{"formula": "AgYTe2", "sg": "P3m1", "case": "temperature: 300", "xc": "DFT-r2SCAN", "c-axis lattice thermal conductivity at 300 K from the Boltzmann transport equation with r2SCAN [W m-1 K-1]": 0.70}
{"formula": "YLa2", "sg": "P6_3/mmc", "case": "spin-orbit: if heavy", "xc": "linear response in r²SCAN", "remark": "relaxed again to a volume 9% larger than its try's", "r2SCAN e-ph coupling parameter λ (incl. SOC correction, if any)": 2.59}